DFT results

We ran r2SCAN+U on Bi2Co2O7 [No. 227] (remark: has imaginary modes; may be too low, without LO-TO splitting) and found that its maximum phonon frequency is 640 1/cm.

We ran HSE06 + spin-orbit coupling on electrons in Sr6Te3SeS2 [No. 12] and found that its peak relaxation-time-normalized power factor at 300 K is 10 ×10¹⁰ W/(m K² s), its peak relaxation-time-normalized power factor at 600 K is 27 ×10¹⁰ W/(m K² s) and its peak relaxation-time-normalized power factor at 900 K is 46 ×10¹⁰ W/(m K² s).

We ran r2SCAN+rVV10 on Sr2CaMgSe4 [No. 10] (at 300 K) and found that its third-order force as a percentage of the second-order force for classical thermal displacements is 18, its percent of heat-carrying phonon scattering due to four-phonon processes is 15 and its percent of lattice heat conduction due to interband phonon tunneling is 9.

When NiRhF6 [No. 148] is calculated with HSE06 hybrid DFT, the ε∞ is 3.16, the refractive index (RI) is 1.78, the optical anisotropy Δn is 0.041, the normal-incidence reflectivity from ε∞ is 0.079 and the electronic part of the polarisability (αel) is 9.51 Å³ per formula unit.

When CuInSiSe4 [I-4] is calculated with r2SCAN and r2SCAN+rVV10 (remark: signs depend on the cell's orientation), the lattice contribution to the linear electro-optic coefficient r51 is 0.14 pm/V, the lattice contribution to the linear electro-optic coefficient r41 is -1.44 pm/V, the lattice contribution to the linear electro-optic coefficient r13 is 0.29 pm/V and the lattice contribution to the linear electro-optic coefficient r63 is -1.16 pm/V.

When La4Ge3S12 [R3c] is calculated with r2SCAN meta-GGA, the single-axis rms displacement u_rms (La, 298 K) is 0.117 Å, the single-axis rms displacement u_rms (Ge, 298 K) is 0.096 Å and the single-axis rms displacement u_rms (S, 298 K) is 0.114 Å.

When holes in Rb3TiF7 [P4/mbm] is calculated with HSE06 + spin-orbit coupling (remark: The holes are so heavy that they may hop rather than move in bands, which the calculation assumes), the S (900 K, doping 1e+18 cm⁻³) is 872 μV/K, the S (900 K, doping 1e+19 cm⁻³) is 674 μV/K, the S (900 K, doping 1e+20 cm⁻³) is 475 μV/K and the S (900 K, doping 1e+21 cm⁻³) is 275 μV/K.

We ran r2SCAN+U on Ga2VO4 [No. 74] (at 300 K) and found that its lattice thermal conductivity along the a axis within a single 100 nm grain is 10 W m-1 K-1, its lattice thermal conductivity κL of an individual 100 nm crystallite along the b axis is 12 W m-1 K-1 and its intragrain lattice thermal conductivity along c for a grain size of 100 nm is 12 W m-1 K-1.

When zinc-blende MgSe [No. 216] is calculated with r2SCAN+rVV10 and r2SCAN, the maximum thickness-shear electromechanical coupling coefficient k² is 3.8 %, the max. e31,f (clamped film) is 0.25 C m⁻² and the maximum energy harvesting figure of merit is 1.1 GPa.

When electrons in HfZrGe2O8 [No. 119] is calculated with HSE06 + spin-orbit coupling, the S (300 K, doping 1e+18 cm⁻³) is -414 μV/K, the S (300 K, doping 1e+19 cm⁻³) is -222 μV/K, the S (300 K, doping 1e+20 cm⁻³) is -74 μV/K and the S (300 K, doping 1e+21 cm⁻³) is -41 μV/K.

When BaAgBi [No. 194] is calculated with r2SCAN + spin-orbit coupling (remark: The undoped crystal's own electrons and holes change the coefficient by 10 μV/K or more up to 10¹⁹ per cm³ at 300 K, up to 10¹⁹ at 600 K and up to 10²⁰ at 900 K, and the second set's often at heavier doping and lower temperature too. Those values, of which some even have their sign reversed, hang on the overlap, and on giving electrons and holes the same relaxation time. r2SCAN can close a real gap), the intrinsic carrier concentration at 300 K is 6.4e+18 cm^-3, the intrinsic carrier concentration at 600 K is 2.1e+19 cm^-3 and the intrinsic carrier concentration at 900 K is 4.4e+19 cm^-3.

We ran HSE06 + spin-orbit coupling on holes in rock-salt PbTe [Fm-3m] and found that its S (300 K, doping 1e+18 cm⁻³) is 293 μV/K, its S (300 K, doping 1e+19 cm⁻³) is 147 μV/K, its S (300 K, doping 1e+20 cm⁻³) is 133 μV/K and its S (300 K, doping 1e+21 cm⁻³) is 49 μV/K.